DFT-PBEsol predicts that substitutional Cr on the W site at the 1/2⟨111⟩ edge dislocation in W (#229) (Burgers vector 1/2⟨111⟩, line along ⟨112⟩, glide plane (110), one defect per 7.7 Å of line) has a distance from Cr to its nearest atom (at the core) of 2.38 Å, a Löwdin charge of Cr (at the core) of 0.29 e, a distance of its best site from the core's centre of 0.7 Å and an excess Voronoi volume of its best site in the clean core of -3.0 %.
DFT-PBEsol predicts that substitutional Cr on the Al site at the 1/2⟨110⟩ edge dislocation in Al (#225) (Burgers vector 1/2⟨110⟩, line along ⟨112⟩, glide plane (111), one defect per 9.8 Å of line) has a distance from Cr to its nearest atom (at the core) of 2.58 Å, a Löwdin charge of Cr (at the core) of 0.44 e, a Hirshfeld moment of Cr (at the core) of 0.83 μB, a distance of its best site from the core's centre of 4.7 Å and an excess Voronoi volume of its best site in the clean core of -1.9 %.